one O atom on a suspended h-BN monolayer with a N-centred tetravacancy (the N and its three nearest neighbours removed), saddle-point configuration for penetration by r2SCAN+rVV10 (remark: bonds of the sheet break open) -> total spin moment Ms 0.00 Bohr magnetons
O vacancy with 2 N in place of 2 O beside it near the interface of amorphous Al2O3 on β-Ga2O3(-201), 1.1 Å inside β-phase Ga2O3 from interface #1 by HSE (remark: one site in one model) -> total spin magnetisation in charge state 0 0.00 Bohr magnetons